DFT results

With r²SCAN, we obtain for Nb₂PtGa (space group P4/mmm) a niobium 4d occupation number per atom of 4.3, an occupied Nb 4d band centre relative to EF of -2.42 eV, a platinum 5d occupation number per atom of 8.8, an occupied Pt 5d band centre relative to EF of -3.97 eV, a gallium 4s occupation number per atom of 1.1 and an occupied Ga 4s band centre relative to EF of -7.45 eV. Calculations on Ni5GaAl2 (space group Cmmm) with r²SCAN yield a nickel 3d occupation number per atom of 8.9, an occupied Ni 3d band centre relative to EF of -2.25 eV, a gallium 4s occupation number per atom of 1.1, an occupied Ga 4s band centre relative to EF of -7.94 eV, a gallium 4p occupation number per atom of 2.6 and an occupied Ga 4p band centre relative to EF of -4.60 eV. With r²SCAN, we obtain for NbNiSn (space group P6₃/mmc) a niobium 4d occupation number per atom of 4.4, an occupied Nb 4d band centre relative to EF of -2.56 eV, a nickel 3d occupation number per atom of 8.9, an occupied Ni 3d band centre relative to EF of -2.16 eV, a tin 5s occupation number per atom of 1.3 and an occupied Sn 5s band centre relative to EF of -8.75 eV. With r2SCAN+rVV10, we obtain for K₂TlLaCl₆ (space group P2₁/c) a lanthanum 4f occupation number per atom of 0.2, a band center ε_4f − E_VBM of occupied La states of -1.31 eV, a chlorine 3p occupation number per atom of 5.6 and a band center ε_3p − E_VBM of occupied Cl states of -1.60 eV. With r²SCAN, we obtain for Ta₅Al₃B (space group P6₃/mcm) a tantalum 5d occupation number per atom of 4.0, an occupied Ta 5d band centre relative to EF of -2.35 eV, an aluminum 3p occupation number per atom of 2.3, an occupied Al 3p band centre relative to EF of -2.84 eV, a boron 2p occupation number per atom of 2.5 and an occupied B 2p band centre relative to EF of -3.58 eV. With r²SCAN, we obtain for Ca2Ni7 (space group R-3m) a nickel 3d occupation number per atom of 8.9 and an occupied Ni 3d band centre relative to EF of -1.87 eV. With r²SCAN, we obtain for SrIn (space group Cmcm) an indium 5s occupation number per atom of 1.5, an occupied In 5s band centre relative to EF of -5.21 eV, an indium 5p occupation number per atom of 2.8 and an occupied In 5p band centre relative to EF of -1.35 eV. With r²SCAN, we obtain for Ga₄TiO₈ (space group C2/m) an oxygen 2p occupation number per atom of 4.9 and a band center ε_2p − E_VBM of occupied O states of -2.42 eV. With r²SCAN, we obtain for NbSbO₄ (space group P-1) an oxygen 2p occupation number per atom of 4.9 and a band center ε_2p − E_VBM of occupied O states of -3.28 eV. With r2SCAN+U, we obtain for Bi₂CoPdO₆ (space group P2₁/c) a bismuth 6s occupation number per atom of 1.8, a band center ε_6s − E_VBM of occupied Bi states of -8.67 eV, a bismuth 6p occupation number per atom of 1.3, a band center ε_6p − E_VBM of occupied Bi states of -4.16 eV, a cobalt 3d occupation number per atom of 7.1 and a band center ε_3d − E_VBM of occupied Co states of -3.20 eV. Calculations on C₂₆H₁₆F₈P₂ (space group P-1) with r2SCAN+rVV10 yield a carbon 2p occupation number per atom of 2.7, a band center ε_2p − E_VBM of occupied C states of -5.43 eV, a hydrogen 1s occupation number per atom of 0.7, a band center ε_1s − E_VBM of occupied H states of -6.24 eV, a phosphorus 3p occupation number per atom of 2.8 and a band center ε_3p − E_VBM of occupied P states of -3.09 eV. Calculations on ScZr (space group Pnma) with r²SCAN yield a scandium 3d occupation number per atom of 1.8, an occupied Sc 3d band centre relative to EF of -1.01 eV, a zirconium 4d occupation number per atom of 3.2 and an occupied Zr 4d band centre relative to EF of -1.06 eV. With r²SCAN, we obtain for Cu₄Zn₈In (space group I4/mmm) an indium 5p occupation number per atom of 3.2 and an occupied In 5p band centre relative to EF of -3.77 eV. With r²SCAN, we obtain for Ba₈W₃Re₂O₂₄ (space group R-3m) an oxygen 2p occupation number per atom of 4.9 and an occupied O 2p band centre relative to EF of -3.77 eV. Calculations on SrAg₂GeSe₄ (space group I222) with r2SCAN+rVV10 yield a silver 4d occupation number per atom of 9.8, a band center ε_4d − E_VBM of occupied Ag states of -4.65 eV, a germanium 4s occupation number per atom of 1.3, a band center ε_4s − E_VBM of occupied Ge states of -11.03 eV, a germanium 4p occupation number per atom of 2.3 and a selenium 4p occupation number per atom of 4.8. With r²SCAN, we obtain for Ti₂Cu₃Ga₃ (space group Pmmm) a titanium 3d occupation number per atom of 3.1, an occupied Ti 3d band centre relative to EF of -1.58 eV, a copper 3d occupation number per atom of 9.7, an occupied Cu 3d band centre relative to EF of -3.07 eV, a gallium 4s occupation number per atom of 1.2 and an occupied Ga 4s band centre relative to EF of -6.60 eV. With r²SCAN, we obtain for Ca₄La₂As₃O₂ (space group I4/mmm) an arsenic 4p occupation number per atom of 4.5, an occupied As 4p band centre relative to EF of -2.82 eV, an oxygen 2p occupation number per atom of 5.2 and an occupied O 2p band centre relative to EF of -5.12 eV. Calculations on Zn₂Ga (space group Cmcm) with r²SCAN yield a zinc 3d occupation number per atom of 10, an occupied Zn 3d band centre relative to EF of -7.96 eV, a gallium 4s occupation number per atom of 1.4, an occupied Ga 4s band centre relative to EF of -6.15 eV, a gallium 4p occupation number per atom of 2.6 and an occupied Ga 4p band centre relative to EF of -4.38 eV. Calculations on TiPdGe (space group P6₃mc) with r²SCAN yield a titanium 3d occupation number per atom of 2.8, an occupied Ti 3d band centre relative to EF of -1.92 eV, a palladium 4d occupation number per atom of 9.2, an occupied Pd 4d band centre relative to EF of -4.15 eV, a germanium 4s occupation number per atom of 1.4 and an occupied Ge 4s band centre relative to EF of -9.41 eV. Calculations on Cu₂Se₃ (space group Fdd2) with r²SCAN yield a copper 3d occupation number per atom of 9.6, an occupied Cu 3d band centre relative to EF of -3.08 eV, a selenium 4p occupation number per atom of 4.5 and an occupied Se 4p band centre relative to EF of -3.64 eV. With r2SCAN+U, we obtain for Mg14ZnCrO16 (space group Pmmm) a zinc 3d occupation number per atom of 9.9, a band center ε_3d − E_VBM of occupied Zn states of -7.81 eV, a chromium 3d occupation number per atom of 4.5, a band center ε_3d − E_VBM of occupied Cr states of -3.12 eV, an oxygen 2p occupation number per atom of 5.5 and a band center ε_2p − E_VBM of occupied O states of -6.08 eV. With r²SCAN, we obtain for AgGa₈Al₅ (space group I-4) an aluminum 3p occupation number per atom of 1.9 and an occupied Al 3p band centre relative to EF of -4.55 eV. Calculations on LaFeSn₃ (space group I4mm) with r²SCAN yield a tin 5s occupation number per atom of 1.5, an occupied Sn 5s band centre relative to EF of -7.29 eV, a tin 5p occupation number per atom of 2.7 and an occupied Sn 5p band centre relative to EF of -2.78 eV. With r²SCAN, we obtain for La₂Pt₄AgSb₃ (space group P-4m2) a silver 4d occupation number per atom of 9.8, an occupied Ag 4d band centre relative to EF of -4.86 eV, an antimony 5s occupation number per atom of 1.5, an occupied Sb 5s band centre relative to EF of -10.40 eV, an antimony 5p occupation number per atom of 3.4 and an occupied Sb 5p band centre relative to EF of -4.10 eV. Calculations on TlCeMnS₃ (space group Pnma) with r²SCAN yield a manganese 3d occupation number per atom of 5.3, a band center ε_3d − E_VBM of occupied Mn states of -3.34 eV, a sulfur 3p occupation number per atom of 4.8 and a band center ε_3p − E_VBM of occupied S states of -3.25 eV. Calculations on La₄NiZn₃ (space group P4/mmm) with r²SCAN yield a lanthanum 5d occupation number per atom of 2.6, an occupied La 5d band centre relative to EF of -1.68 eV, a lanthanum 4f occupation number per atom of 0.2, an occupied La 4f band centre relative to EF of -1.04 eV, a nickel 3d occupation number per atom of 8.9 and an occupied Ni 3d band centre relative to EF of -1.62 eV. With r2SCAN+rVV10, we obtain for K₃MgCd₂Cl₉ (space group P-3m1) a potassium 3p occupation number per atom of 6.0, a band center ε_3p − E_VBM of occupied K states of -11.71 eV, a cadmium 4d occupation number per atom of 10, a band center ε_4d − E_VBM of occupied Cd states of -6.55 eV, a chlorine 3p occupation number per atom of 5.7 and a band center ε_3p − E_VBM of occupied Cl states of -1.23 eV. With r²SCAN, we obtain for Sc5Sb4S (space group I4/mmm) a sulfur 3p occupation number per atom of 4.9 and an occupied S 3p band centre relative to EF of -4.97 eV. With r²SCAN, we obtain for La₃Co₄Ga₂ (space group C2/m) a lanthanum 5d occupation number per atom of 2.3, an occupied La 5d band centre relative to EF of -2.01 eV, a lanthanum 4f occupation number per atom of 0.2, an occupied La 4f band centre relative to EF of -1.46 eV, a cobalt 3d occupation number per atom of 7.8 and an occupied Co 3d band centre relative to EF of -2.22 eV. With r²SCAN, we obtain for Tb3Mn3Ga2Si (space group P-62m) a terbium 5d occupation number per atom of 2.2, an occupied Tb 5d band centre relative to EF of -2.05 eV, a manganese 3d occupation number per atom of 5.5, an occupied Mn 3d band centre relative to EF of -3.30 eV, a gallium 4s occupation number per atom of 1.2 and an occupied Ga 4s band centre relative to EF of -6.35 eV. With r2SCAN+rVV10, we obtain for C9H11BBrF4FeO2Sb (space group P-1) an oxygen 2p occupation number per atom of 4.4, a band center ε_2p − E_VBM of occupied O states of -5.56 eV, a bromine 4p occupation number per atom of 5.4, a band center ε_4p − E_VBM of occupied Br states of -1.18 eV, a fluorine 2p occupation number per atom of 5.6 and a band center ε_2p − E_VBM of occupied F states of -3.87 eV. Calculations on NaEuP₄O₁₂ (space group P2₁/c) with r²SCAN yield an oxygen 2p occupation number per atom of 5.0 and a band center ε_2p − E_VBM of occupied O states of -2.71 eV.